First-principles data

crystal  space group  system  theory  result
CsAlSe₂  Ama2  substitutional Cd impurity at the Al site (CdAl), 1 in 8  r2SCAN  lattice constant a 6.194 Å; unit cell dimension b 13.16 Å; c-axis lattice parameter 7.693 Å; mean dopant–neighbour distance over the 4 closest atoms 2.654 Å; lattice volume change on a per-atom basis 1.086 %
InAlSe₃  -  nanosheet  HSE06  lattice constant a 3.929 Å; out-of-plane distance between the outermost atoms 6.411 Å
2H-WTe₂  P6₃/mmc  substitutional Na impurity at the W site (NaW), 1 in 8  r2SCAN+rVV10  lattice constant a 3.552 Å; c-axis lattice parameter 14.56 Å; mean dopant–neighbour distance over the 6 closest atoms 2.929 Å; lattice volume change on a per-atom basis 3.201 %
B1 YN  -  substitutional Te impurity at the Y site (TeY), 1 in 16  r2SCAN  lattice constant a 4.897 Å; mean dopant–neighbour distance over the 6 closest atoms 2.476 Å; lattice volume change on a per-atom basis 0.102 %
Ga6AlCN6  C2  close pair  r2SCAN  lattice constant a 4.455 Å; unit cell dimension b 32.12 Å; c-axis lattice parameter 4.463 Å; shortest C–C distance 3.151 Å
MnCoB₂  Pmc2₁  -  r2SCAN  lattice constant a 2.977 Å; unit cell dimension b 3.973 Å; c-axis lattice parameter 5.427 Å; crystal density 7.009 g/cm³; mean nearest-neighbour (NN) spacing 1.956 Å; shortest interatomic contact 1.795 Å
MnCN₂  R3̄m  substitutional P impurity at the N site (PN), 1 in 16  r2SCAN  lattice constant a 3.370 Å; c-axis lattice parameter 14.44 Å; average nearest-neighbor distance at the doped site 1.614 Å; lattice volume change on a per-atom basis 3.958 %
Fe5B2Si  Fmmm  Al substituting for Si, 1 in 4  PBEsol  lattice constant a 7.718 Å; unit cell dimension b 7.718 Å; c-axis lattice parameter 10.12 Å; mean dopant–neighbour distance over the 10 closest atoms 2.408 Å; lattice volume change on a per-atom basis 0.843 %